Within GGA-PBE, hexagonal CrNbN₂ [P-6m2] (FM spin arrangement) is found to have a mean density of states in a window of roughly ±0.4 eV centred on E_F of 0.589 states/eV per atom, a spin polarization ratio near the Fermi energy of 43.72 % and a highest spin magnetic moment among all atomic sites of 0.641 μB.
Within revPBE, CoZn [P-6m2] (+2.25% biaxial strain in the (0001) plane) is found to have a mean density of states in a window of roughly ±0.2 eV centred on E_F of 1.126 states/eV per atom, an average v_F of 2.626 10⁵ m/s, a spin polarization ratio near the Fermi energy of -69.97 %, a highest spin magnetic moment among all atomic sites of 1.464 μB and an avg. in-plane stress (+ = tension) of 6.397 GPa.